Calculated properties

With HSE06 hybrid DFT, we obtain for C replacing N (C_N) (site 1 of 3) in HfNb₂N₃ (P-6m2) (1 in 24) a density of states within about 0.4 eV of the Fermi level of 0.218 states/eV per atom. With DFT (PBEsol), we obtain for a neutral Ga self-interstitial (Gaᵢ) in Ba₆GaSb₂ (P31m) (27-atom cell) a density of states within about 0.4 eV of the Fermi level of 0.757 states/eV per atom. With HSEsol, we obtain for neutral Cu on the Pt site (Cu_Pt) (next to 8 Al and 2 Ir) in IrPt₂CuAl₈ (C222) (36-atom cell) a density of states within about 0.4 eV of the Fermi level of 0.344 states/eV per atom. Calculations on Hf₂NbCr₂C₅ (R3m) with DFT (PBEsol) yield a density of states within about 0.4 eV of the Fermi level of 0.440 states/eV per atom, a spin polarisation near the Fermi level of 25.59 % and a largest spin moment on one atom of 1.228 μB. Calculations on neutral Pd on the Ca site (Pd_Ca) in Ca₂Pd₄InSb₃ (P-4m2) (30-atom cell) with DFT (PBEsol) yield a density of states within about 0.4 eV of the Fermi level of 0.491 states/eV per atom. Calculations on a neutral vacant Co site (Va_Co) in MoCoNi₂ (I4/mmm) (36-atom cell) with r2SCAN meta-GGA yield a density of states within about 0.4 eV of the Fermi level of 0.990 states/eV per atom. With MS0, we obtain for Pb replacing In (Pb_In) (3-fold site) in In₂S (R-3m) (1 in 16) a density of states within about 0.4 eV of the Fermi level of 0.319 states/eV per atom. With optB86b-vdW, we obtain for Zr2NiSi3 (Fmmm) a density of states within about 0.4 eV of the Fermi level of 0.284 states/eV per atom. Calculations on Pd2ZnIn (Fm-3m) with r2SCAN+SOC yield a density of states within about 0.4 eV of the Fermi level of 0.331 states/eV per atom. With r2SCAN meta-GGA, we obtain for Ta₃In (Pm-3n) a density of states within about 0.4 eV of the Fermi level of 1.169 states/eV per atom. With MS0, we obtain for Sb2As2Te3 (Pm) a density of states within about 0.4 eV of the Fermi level of 0.181 states/eV per atom. Calculations on ZrAuIn (P63mc) with DFT (PBEsol) yield a density of states within about 0.4 eV of the Fermi level of 0.408 states/eV per atom. With r2SCAN meta-GGA, we obtain for NaCl-type LaS a density of states within about 0.4 eV of the Fermi level of 0.545 states/eV per atom. With r2SCAN meta-GGA, we obtain for CaNi₃Al₂ (P6/mmm) a density of states within about 0.4 eV of the Fermi level of 0.420 states/eV per atom. Calculations on Ni replacing Fe (Ni_Fe) (site 3 of 4) in Fe₄Co (P-3m1) (12.5% Ni) with HSE06 hybrid DFT yield a density of states within about 0.4 eV of the Fermi level of 0.547 states/eV per atom, a spin polarisation near the Fermi level of -58.65 %, a net spin moment of the cell of 25.76 μB and a largest spin moment on one atom of 3.151 μB. Calculations on Si substituting for Ge (site 3 of 3) in UFe6Ge6 (P6/mmm) (5.56% Si) with r2SCAN meta-GGA yield a density of states within about 0.4 eV of the Fermi level of 0.729 states/eV per atom, a spin polarisation near the Fermi level of 3.27 %, a net spin moment of the cell of 48.3 μB and a largest spin moment on one atom of 2.563 μB.